Simulation summary

Within a mean-field microkinetic model on optB88-vdW//rev-vdW-DF2 (worse than guessing on published processes), thermal ALD of rhodium on Rh(111) with Rh(CH<sub>2</sub>CHCH<sub>2</sub>)(CO)<sub>2</sub> as the precursor, followed by O<sub>3</sub> and then H<sub>2</sub> (doses: 10 Pa for 2 s then 100 Pa for 10 s then 100 Pa for 10 s, with 5 s purges) (remark: this model missed its lab check; the model has no sink for the precursor's carbon, so any that stays limits growth; the window has gaps) is found to have a bottom of the ALD process temperature window, scan of 50–400 °C of 100 °C.
Within a mean-field microkinetic model on rev-vdW-DF2 (worse than guessing on published processes), thermal ALD of Ru on Ru(10-15) from Ru(tmm)(CO)3, then H2O (doses: 10 Pa for 2 s then 100 Pa for 10 s, with 5 s purges, tmm: trimethylenemethane) (remark: this model missed its lab check; every site acts as a step edge in the model; the precursor already loosens a ligand as it lands; the model has no sink for the precursor's carbon, so any that stays limits growth; the precursor may go on decomposing, so the real window may end far lower; the film may be impure) is found to have a bottom of the ALD process temperature window, scan of 50–400 °C of 175 °C.